We ran r2SCAN+rVV10 on LiNaGeSe$_3$ (No. 63) and found that its energy of formation is -0.84 eV per atom.
We ran DFT-r2SCAN on ReTmSr$_2$O$_6$ (No. 225) and found that its energy of formation is -2.92 eV per atom.
When IrNiLaAs$_2$ (No. 129) is calculated with DFT-r2SCAN, the energy of formation is -0.91 eV per atom.
When V$_2$NaRb$_3$Cl$_9$ (No. 12) is calculated with r2SCAN+U+rVV10, the energy of formation is -1.93 eV per atom.
When Rh$_2$Mg$_5$ (No. 166) is calculated with DFT-r2SCAN, the energy of formation is -0.38 eV per atom.
We ran DFT-r2SCAN on Na4PuO5 (#87) and found that its energy of formation is -2.27 eV per atom.
We ran DFT-r2SCAN on Pt$_5$Ba$_4$P$_5$ (No. 63) and found that its energy of formation is -1.06 eV per atom.
We ran DFT-r2SCAN on InCoLa$_3$ (No. 221) and found that its energy of formation is -0.30 eV per atom.
When C16H8Br2O4 (C2/c) is calculated with r2SCAN+rVV10, the energy of formation is -0.06 eV per atom.
We ran DFT-r2SCAN on OsSr$_2$KO$_5$ (No. 71) and found that its energy of formation is -2.21 eV per atom.
We ran DFT-r2SCAN on RhNb$_3$ (No. 223) and found that its energy of formation is -0.32 eV per atom.
We ran DFT-r2SCAN on Ag$_2$Pd$_5$Te (No. 107) and found that its energy of formation is -0.14 eV per atom.